First-principles data

[r²SCAN+rVV10] IRu₂Y₂ [P6₃/mmc, hexagonal]: maximum directional plasma frequency ωp,max = 3.23 eV, ħω_p,max − ħω_p,min = 2.21 eV
[r²SCAN+rVV10] HfPb₉ [P4/mmm, tetragonal]: maximum directional plasma frequency ωp,max = 6.69 eV, ħω_p,max − ħω_p,min = 2.63 eV
[r²SCAN+rVV10] In₃Rb [P4/nmm, tetragonal]: maximum directional plasma frequency ωp,max = 4.40 eV, ħω_p,max − ħω_p,min = 2.48 eV
[r²SCAN+rVV10] CCl₂Nb₂ [P3̄m1, trigonal]: maximum directional plasma frequency ωp,max = 4.11 eV, mean in-plane plasma energy ħω_p = 4.11 eV
[r²SCAN+rVV10] AlC₃Y₃ [Pmma, orthorhombic]: maximum directional plasma frequency ωp,max = 3.79 eV, mean in-plane plasma energy ħω_p = 3.72 eV
[r²SCAN+rVV10] AuCaSi [P6₃/mmc, hexagonal]: maximum directional plasma frequency ωp,max = 5.82 eV, ħω_p,max − ħω_p,min = 2.24 eV
[r²SCAN+rVV10] GaIn₂PdPt₂ [Cmmm, orthorhombic]: maximum directional plasma frequency ωp,max = 9.09 eV, ħω_p,max − ħω_p,min = 6.44 eV
[r²SCAN+rVV10] D023 HfAl3 [I4/mmm]: maximum directional plasma frequency ωp,max = 5.10 eV, ħω_p,max − ħω_p,min = 1.42 eV
[r²SCAN+rVV10] YIrC [P42/mmc]: maximum directional plasma frequency ωp,max = 5.59 eV, ħω_p,max − ħω_p,min = 2.55 eV
[r²SCAN+rVV10] H₅La₂ [I4₁/amd, tetragonal]: maximum directional plasma frequency ωp,max = 3.19 eV, ħω_p,max − ħω_p,min = 1.31 eV
[r²SCAN+rVV10] ReCuAl [P4/nmm]: maximum directional plasma frequency ωp,max = 5.10 eV, ħω_p,max − ħω_p,min = 3.52 eV
[r²SCAN+rVV10] BIn₄N₃Ti₈ [P3̄m1, trigonal]: maximum directional plasma frequency ωp,max = 3.00 eV, ħω_p,max − ħω_p,min = 0.89 eV